Task: estimate the r²SCAN result for an O atom (bonded to 2 In and 2 Ga; to 1 In and 2 Ga without the defect; 3.11 Å from the defect) at interstitial H (charge -1; as H on metal; nearest metals Ga at 1.8 Å, In at 1.9 Å, Ga at 2.8 Å, Ga at 3.0 Å and Zn at 3.2 Å) in amorphous 1:4:1 indium-gallium-zinc oxide (remark: such values missed their lab check; a learned potential made the glass; usually not the lowest form at this charge).
Answer: ¹⁷O C_Q 3.11 MHz and EFG asymmetry parameter η 0.64

Q: What does LAK on r2SCAN geometries give for an O atom (neighbours Ga at 1.88 Å (which has 4 O), Zn at 2.07 Å (4 O), In at 2.10 Å (4 O), Zn at 2.49 Å (5 O); 2.48 Å from the defect) at an O vacancy (charge +2; the missing O was bonded to 1 In, 1 Ga and 2 Zn; nearest metals In at 2.2 Å, Zn at 2.3 Å, Ga at 2.5 Å, Zn at 2.6 Å and In at 3.6 Å) in amorphous 3:2:1 indium-gallium-zinc oxide (remark: such values missed their lab check; a learned potential made the glass; includes a lasting rearrangement of the glass)?
A: The ¹⁷O C_Q is -4.51 MHz and the EFG asymmetry parameter η is 0.73.

Task: estimate the r²SCAN result for an O atom (bonded to 3 In and 1 Ga; 3.54 Å from the defect) at interstitial H (charge +1; as a hydroxyl; nearest metals In at 2.3 Å, In at 2.6 Å, In at 2.7 Å, In at 2.7 Å and Ga at 3.0 Å) in amorphous InGaO_x (In/Ga = 2/1) (remark: such values missed their lab check; a learned potential made the glass).
Answer: ¹⁷O C_Q 2.73 MHz and EFG asymmetry parameter η 0.69

Task: estimate the HSE06 on r2SCAN geometries result for an O atom (bonded to 2 In and 2 Zn at 1.95 to 2.51 Å) in amorphous InZnO_x (In/Zn = 1/2) (defect-free, quenched sample 6) (remark: such values missed their lab check; a learned potential made the glass; the sign means little, as η is near 1).
Answer: ¹⁷O C_Q 3.07 MHz

Task: estimate the r²SCAN result for an O atom (bonded to 3 In; 3.54 Å from the defect) at interstitial H (charge +1; as a hydroxyl; nearest metals In at 2.6 Å, In at 2.6 Å, In at 2.9 Å, In at 3.4 Å and In at 3.5 Å) in amorphous In-Zn oxide (In:Zn = 2:1) (remark: such values missed their lab check; a learned potential made the glass).
Answer: ¹⁷O C_Q -2.91 MHz and EFG asymmetry parameter η 0.88

Q: What does HSE06 on r2SCAN geometries give for an O atom (bonded to 1 In and 2 Zn; 2.84 Å from the defect) at an O vacancy holding one H (charge +1; as H on metal; the missing O was bonded to 1 In and 3 Zn; nearest metals In at 1.8 Å, Zn at 2.1 Å, Zn at 2.3 Å, Zn at 3.1 Å and Zn at 3.3 Å) in amorphous InZnO_x (In/Zn = 1/1) (remark: such values missed their lab check; a learned potential made the glass; includes a lasting rearrangement of the glass)?
A: The ¹⁷O C_Q is 3.64 MHz.

Task: estimate the r²SCAN result for an O atom (bonded to 1 In and 2 Ga at 1.84 to 2.10 Å) (the lower in coupling of 2 such) in amorphous In-Ga-Zn oxide (In:Ga:Zn = 2:3:1) (defect-free, quenched sample 4) (remark: such values missed their lab check; a learned potential made the glass; the sign means little, as η is near 1).
Answer: ¹⁷O C_Q -5.04 MHz and EFG asymmetry parameter η 0.90

Task: estimate the HSE06 on r2SCAN geometries result for an O atom (bonded to 1 In and 2 Ga; 3.02 Å from the defect) at an O vacancy with one H 2.9 Å away (charge -1; as H on metal; the missing O was bonded to 2 In, 1 Ga and 1 Zn; the metals nearest to the vacant site are In at 1.4 Å, Ga at 1.7 Å, In at 2.5 Å, Zn at 2.5 Å and In at 3.6 Å) in amorphous 3:1:1 indium-gallium-zinc oxide (remark: such values missed their lab check; a learned potential made the glass; metals trap two of the electrons, and in HSE06 such forms are almost never as stable as charge +1).
Answer: ¹⁷O C_Q 5.21 MHz

Task: estimate the HSE06 on r2SCAN geometries result for an O atom (bonded to 3 In and 1 Ga at 1.89 to 2.33 Å) in amorphous InGaO_x (In/Ga = 1/5) (defect-free, quenched sample 5) (remark: such values missed their lab check; a learned potential made the glass).
Answer: ¹⁷O C_Q -3.75 MHz

Q: What does r²SCAN give for an O atom (bonded to 3 In; 3.60 Å from the defect) at an O vacancy (charge +2; the missing O was bonded to 4 In; nearest metals In at 2.3 Å, In at 2.5 Å, In at 2.5 Å, In at 2.7 Å and In at 3.7 Å) in amorphous In2O3 (a-In2O3) (remark: such values missed their lab check; a learned potential made the glass)?
A: The ¹⁷O C_Q is 4.02 MHz and the EFG asymmetry parameter η is 0.62.

Q: What does r²SCAN give for an O atom (bonded to 1 In and 2 Ga at 1.83 to 2.07 Å) in amorphous InGaO_x (In/Ga = 1/2) (defect-free, quenched sample 7) (remark: such values missed their lab check; a learned potential made the glass)?
A: The ¹⁷O C_Q is 5.94 MHz and the EFG asymmetry parameter η is 0.33.

Task: estimate the r²SCAN result for an O atom (bonded to 1 Ga and 2 Zn; 3.17 Å from the defect) at an O vacancy with one H 2.1 Å away (charge -1; as H on metal; the missing O was bonded to 3 Ga; the metals nearest to the vacant site are Ga at 1.5 Å, Ga at 1.6 Å, Ga at 2.1 Å, Ga at 3.2 Å and Zn at 3.3 Å) in amorphous GaZnO_x (Ga/Zn = 5/1) (remark: such values missed their lab check; a learned potential made the glass; metals trap two of the electrons).
Answer: ¹⁷O C_Q 5.10 MHz and EFG asymmetry parameter η 0.75

Q: What does LAK on r2SCAN geometries give for an O atom (bonded to 3 Ga; 3.21 Å from the defect) at interstitial H (charge +1; as a hydroxyl; nearest metals Ga at 2.4 Å, Ga at 2.7 Å, Ga at 3.1 Å, Ga at 3.3 Å and Ga at 3.3 Å) in amorphous Ga2O3 (remark: such values missed their lab check; a learned potential made the glass)?
A: The ¹⁷O C_Q is 6.42 MHz.

Task: estimate the LAK on r2SCAN geometries result for an O atom (bonded to 2 Ga and 1 Zn; 2.56 Å from the defect) at an O vacancy (charge +2; the missing O was bonded to 2 Ga and 1 Zn; nearest metals Zn at 1.7 Å, Ga at 2.2 Å, Ga at 2.6 Å, Ga at 3.1 Å and Zn at 3.1 Å) in amorphous Ga-Zn oxide (Ga:Zn = 2:1) (remark: such values missed their lab check; a learned potential made the glass; includes a lasting rearrangement of the glass).
Answer: ¹⁷O C_Q 5.44 MHz

Q: What does r²SCAN give for an O atom (bonded to 2 Ga and 1 Zn; 2.48 Å from the defect) at interstitial H (charge -1; as a hydroxyl; nearest metals Ga at 2.3 Å, Ga at 2.4 Å, In at 2.5 Å, Ga at 2.6 Å and In at 2.9 Å) in amorphous In-Ga-Zn oxide (In:Ga:Zn = 1:2:1) (remark: such values missed their lab check; a learned potential made the glass; metals trap two of the electrons, and in HSE06 such forms are almost never as stable as charge +1; includes a lasting rearrangement of the glass)?
A: The ¹⁷O C_Q is 5.86 MHz and the EFG asymmetry parameter η is 0.27.

Q: What does HSE06 on r2SCAN geometries give for an O atom (bonded to 2 Ga and 1 Zn at 1.81 to 2.01 Å) in amorphous InGaZnO4 (cooled at 3 K/ps) (defect-free, quenched sample 6) (remark: such values missed their lab check; a learned potential made the glass)?
A: The ¹⁷O C_Q is 5.39 MHz.

Task: estimate the HSE06 on r2SCAN geometries result for an O atom (bonded to 2 Ga and 1 Zn at 1.87 to 1.97 Å) in amorphous GaZnO_x (Ga/Zn = 1/1) (defect-free, quenched sample 5) (remark: such values missed their lab check; a learned potential made the glass).
Answer: ¹⁷O C_Q 5.56 MHz

Task: estimate the r²SCAN result for an O atom (bonded to 3 In; to 4 In without the defect; 1.73 Å from the defect) at an O vacancy (charge 0; the missing O was bonded to 3 In; nearest metals In at 2.1 Å, In at 2.2 Å, In at 2.8 Å, In at 3.6 Å and In at 3.6 Å) in amorphous In-Ga-Zn oxide (In:Ga:Zn = 10:1:1) (remark: such values missed their lab check; a learned potential made the glass; it may ionize in a larger cell; includes a lasting rearrangement of the glass).
Answer: ¹⁷O C_Q 4.83 MHz and EFG asymmetry parameter η 0.17

Task: estimate the r²SCAN result for an O atom (bonded to 1 Ga and 3 Zn; 2.48 Å from the defect) at interstitial H (charge -1; as H on metal; nearest metals Zn at 1.6 Å, Zn at 1.9 Å, In at 2.0 Å, Zn at 2.2 Å and In at 3.4 Å) in amorphous In-Ga-Zn oxide (In:Ga:Zn = 5:1:6) (remark: such values missed their lab check; a learned potential made the glass; usually not the lowest form at this charge; the sign means little, as η is near 1).
Answer: ¹⁷O C_Q 2.51 MHz and EFG asymmetry parameter η 0.94

Task: estimate the LAK on r2SCAN geometries result for an O atom (bonded to 2 In and 1 Ga; 3.50 Å from the defect) at interstitial H (charge -1; as a hydroxyl; nearest metals In at 2.6 Å, In at 2.6 Å, In at 3.0 Å, In at 3.0 Å and Ga at 3.2 Å) in amorphous In-Ga oxide (In:Ga = 3:1) (remark: such values missed their lab check; a learned potential made the glass; it may ionize in a larger cell; metals trap two of the electrons, and in HSE06 such forms are almost never as stable as charge +1; includes a lasting rearrangement of the glass).
Answer: ¹⁷O C_Q 3.73 MHz

Q: What does r²SCAN give for an O atom (bonded to 2 In and 1 Ga; 3.33 Å from the defect) at an O vacancy holding two H (charge +2; as one H on metal and a hydroxyl; the missing O was bonded to 3 In and 1 Ga; nearest metals In at 2.0 Å, In at 2.2 Å, Ga at 2.4 Å, In at 2.8 Å and In at 3.8 Å) in amorphous In-Ga oxide (In:Ga = 1:1) (remark: such values missed their lab check; a learned potential made the glass)?
A: The ¹⁷O C_Q is 4.80 MHz and the EFG asymmetry parameter η is 0.07.

Q: What does LAK on r2SCAN geometries give for an O atom (neighbours Zn at 1.94 Å (which has 4 O), Zn at 1.99 Å (4 O), Zn at 2.06 Å (4 O), Zn at 2.07 Å (4 O); 3.94 Å from the defect) at an O vacancy (charge 0; the missing O was bonded to 4 Zn; nearest metals Zn at 1.2 Å, Zn at 1.5 Å, Zn at 2.6 Å, Zn at 3.0 Å and Zn at 3.0 Å) in amorphous In-Zn oxide (In:Zn = 1:3) (remark: such values missed their lab check; a learned potential made the glass; it may ionize in a larger cell; includes a lasting rearrangement of the glass)?
A: The ¹⁷O C_Q is 2.72 MHz and the EFG asymmetry parameter η is 0.72.

Q: What does HSE06 on r2SCAN geometries give for an O atom (bonded to 3 In and 1 Zn; 3.85 Å from the defect) at an O vacancy with one H 4.2 Å away (charge -1; as H on metal; the missing O was bonded to 1 In and 2 Ga; the metals nearest to the vacant site are Zn at 1.7 Å, In at 1.8 Å, In at 2.3 Å, In at 2.4 Å and Ga at 3.5 Å) in amorphous 4:1:1 indium-gallium-zinc oxide (remark: such values missed their lab check; a learned potential made the glass; metals trap two of the electrons, and in HSE06 such forms are almost never as stable as charge +1)?
A: The ¹⁷O C_Q is -2.37 MHz.

Q: What does r²SCAN give for an O atom (neighbours Ga at 1.89 Å (which has 5 O), In at 2.15 Å (5 O), In at 2.16 Å (6 O); 2.78 Å from the defect) at interstitial H (charge -1; as H on metal; nearest metals Zn at 1.9 Å, In at 1.9 Å, Zn at 2.1 Å, Zn at 2.2 Å and In at 3.4 Å) in amorphous In-Ga-Zn oxide (In:Ga:Zn = 2:1:3) (remark: such values missed their lab check; a learned potential made the glass; usually not the lowest form at this charge; includes a lasting rearrangement of the glass)?
A: The ¹⁷O C_Q is -3.66 MHz and the EFG asymmetry parameter η is 0.38.

Task: estimate the LAK on r2SCAN geometries result for an O atom (bonded to 1 In and 2 Zn; 3.04 Å from the defect) at interstitial H (charge +1; as a hydroxyl; nearest metals Ga at 2.5 Å, In at 2.6 Å, In at 2.7 Å, Ga at 2.9 Å and Zn at 3.0 Å) in amorphous 1:1:2 indium-gallium-zinc oxide (remark: such values missed their lab check; a learned potential made the glass).
Answer: ¹⁷O C_Q 4.71 MHz

Task: estimate the r²SCAN result for an O atom (bonded to 1 Ga and 2 Zn; 3.88 Å from the defect) at an O vacancy holding one H (charge -1; as H on metal; the missing O was bonded to 1 Ga and 3 Zn; nearest metals Zn at 1.3 Å, Ga at 1.7 Å, Zn at 2.0 Å, Zn at 2.1 Å and Zn at 3.2 Å) in amorphous Ga-Zn oxide (Ga:Zn = 1:2) (remark: such values missed their lab check; a learned potential made the glass; it may ionize in a larger cell; metals trap two of the electrons, and in HSE06 such forms are almost never as stable as charge +1).
Answer: ¹⁷O C_Q 4.89 MHz and EFG asymmetry parameter η 0.53

Task: estimate the r²SCAN result for an O atom (bonded to 3 In and 1 Zn; 3.20 Å from the defect) at interstitial H (charge -1; as H on metal; nearest metals In at 2.0 Å, In at 2.0 Å, Zn at 2.6 Å, Zn at 3.0 Å and Ga at 3.2 Å) in amorphous In-Ga-Zn oxide (In:Ga:Zn = 5:1:3) (remark: such values missed their lab check; a learned potential made the glass; usually not the lowest form at this charge).
Answer: ¹⁷O C_Q -1.44 MHz and EFG asymmetry parameter η 0.69

Q: What does r²SCAN give for an O atom (bonded to 3 In; 2.85 Å from the defect) at an O vacancy holding one H (charge +1; as H on metal; the missing O was bonded to 4 In; nearest metals In at 2.0 Å, In at 2.3 Å, In at 2.5 Å, In at 2.9 Å and Zn at 3.4 Å) in amorphous InZnO_x (In/Zn = 5/1) (remark: such values missed their lab check; a learned potential made the glass)?
A: The ¹⁷O C_Q is 3.53 MHz and the EFG asymmetry parameter η is 0.58.